DFT results

formula; system; functional; remark; activation barrier from the adsorbed reactant [eV]; reverse activation barrier from the separately adsorbed products [eV]; energy of the transition state less that on the clean surface, both relative to the gas [eV]
CH3OH(ads) → CH2OH(ads) + H(ads) on Rh(211) at a CO precoverage of 9.4 nm⁻²; simulation cell of 1.07 nm² in the surface plane; optB88-vdW//rev-vdW-DF2; "the same calculation in rev-vdW-DF2 missed its lab check on clean surfaces' barriers; the barrier may be far too high, as the path may not begin at the reactant's lowest pose"; 1.07; 0.26; 0.61